Simulation summary

rVV10 gives Al₂Ge₂O₅ (P3̄m1) a volume of 11.4 Å³ per atom.